Task: estimate the r²SCAN result for a Ga atom (bonded to 4 O; to 5 O without the defect; 2.12 Å from the defect) at an O vacancy (charge +2; the missing O was bonded to 2 In and 1 Ga; nearest metals Ga at 2.1 Å, In at 2.2 Å, In at 2.3 Å, In at 3.1 Å and Zn at 3.4 Å) in amorphous In-Ga-Zn oxide (In:Ga:Zn = 3:1:1) (remark: not checked against measurements; a learned potential made the glass; without the cell's charged background, about 0.2 eV higher per unit of positive charge; with the core hole its sign may differ).
Answer: initial-state Ga 1s binding-energy shift (relative to its element's mean in the defect-free film) -0.05 eV and initial-state Ga 1s binding-energy shift (relative to the same atom without the defect) 0.05 eV

Q: What does rev-vdW-DF2 give for CH3 adsorbed on Co/Si-terminated CoSi(100) precovered with 20.5 Co per nm² (1.17 nm² cell)?
A: The shortest bond from adsorbate C to surface Co is 2.02 Å and the longest C-H bond length within the adsorbate is 1.13 Å.

Q: What does r2SCAN ΔSCF give for a F_N-Zn_Ga pair in α-GaN (charge +1, atom: F with 3 Ga at 2.12 to 2.18 Å and 1 Zn at 2.43 Å, part of the defect) (remark: such values missed their lab check, which had only other elements)?
A: The core-level F 1s binding-energy shift (relative to F on N's site at charge +2) is -0.48 eV, the initial-state part of the F 1s shift (relative to F on N's site at charge +2) is -0.56 eV and the final-state (screening) part of the F 1s shift (relative to F on N's site at charge +2) is 0.08 eV.

Q: What does HSE give for an N vacancy near the SiO₂/Si₃N₄ interface (a-SiO₂ side of interface 1, d = 1.1 Å) (remark: one site in one model; the defect moves or rebonds away from this site; its rebonding leaves an atom further out short of a bond; this method missed its lab check)?
A: The transition level above valence band of amorphous Si3N4 (+1/0) is 1.99 eV and the transition level above valence band of amorphous Si3N4 (0/-1) is 2.97 eV.